Calculated properties

Crystal	Symmetry	Case	Method	Remark	Result
BaIrRh2In4	R-3m	+1.5% equibiaxial strain in (11-20)	PBEsol+DMFT	-	largest lasting magnetic moment of any d shell in the paramagnetic regime 0.066 Bohr magnetons; highest instantaneous on-site magnetic moment of the d electrons 1.141 Bohr magnetons; QP mass enhancement 1.060
BeTiIrGa	F-43m	-	PBEsol+DMFT	-	largest lasting magnetic moment of any d shell in the paramagnetic regime 0.028 Bohr magnetons; highest instantaneous on-site magnetic moment of the d electrons 1.603 Bohr magnetons
TaVSi6C8	Pm	+3% uniaxial strain along [100], other dimensions held	PBEsol+DMFT	-	largest lasting magnetic moment of any d shell in the paramagnetic regime 0.439 Bohr magnetons; highest instantaneous on-site magnetic moment of the d electrons 1.742 Bohr magnetons; QP mass enhancement 1.222
FeAuSb4	P2/m	-1.5% equibiaxial strain in (001)	PBEsol+DMFT	-	largest lasting magnetic moment of any d shell in the paramagnetic regime 0.386 Bohr magnetons; highest instantaneous on-site magnetic moment of the d electrons 1.666 Bohr magnetons; QP mass enhancement 1.328
Co2AgCuAl6	P3m1	-	PBEsol+DMFT	-	largest lasting magnetic moment of any d shell in the paramagnetic regime 0.126 Bohr magnetons; highest instantaneous on-site magnetic moment of the d electrons 1.324 Bohr magnetons; QP mass enhancement 1.212
FePt3Pd3	Cm	-	PBEsol+DMFT	-	largest lasting magnetic moment of any d shell in the paramagnetic regime 2.914 Bohr magnetons; highest instantaneous on-site magnetic moment of the d electrons 3.056 Bohr magnetons
YHf4Mn5	P4/mmm	-	PBEsol+DMFT	-	largest lasting magnetic moment of any d shell in the paramagnetic regime 1.700 Bohr magnetons; highest instantaneous on-site magnetic moment of the d electrons 2.480 Bohr magnetons; QP mass enhancement 2.326
TaCo	Pm-3m	-1% biaxial strain in the (001) plane	PBEsol+DMFT	not the ground state	largest lasting magnetic moment of any d shell in the paramagnetic regime 0.680 Bohr magnetons; highest instantaneous on-site magnetic moment of the d electrons 1.546 Bohr magnetons; QP mass enhancement 1.890
Al2Ru	P4/mmm	-	PBEsol+DMFT	-	largest lasting magnetic moment of any d shell in the paramagnetic regime 0.052 Bohr magnetons; highest instantaneous on-site magnetic moment of the d electrons 1.366 Bohr magnetons; QP mass enhancement 1.076
SrRh4P3	P4/mmm	+3.6% shear, axes [110] and [001]	PBEsol+DMFT	-	largest lasting magnetic moment of any d shell in the paramagnetic regime 0.017 Bohr magnetons; highest instantaneous on-site magnetic moment of the d electrons 1.199 Bohr magnetons; QP mass enhancement 1.059
TiSn3Se8	-	2D sheet	PBEsol+DMFT	-	largest lasting magnetic moment of any d shell in the paramagnetic regime 0.000 Bohr magnetons; highest instantaneous on-site magnetic moment of the d electrons 1.428 Bohr magnetons; QP mass enhancement 1.020
Ni2PdIn2	P3m1	on the lattice of Ni2CuIn2	PBEsol+DMFT	-	largest lasting magnetic moment of any d shell in the paramagnetic regime 0.098 Bohr magnetons; highest instantaneous on-site magnetic moment of the d electrons 0.986 Bohr magnetons; QP mass enhancement 1.323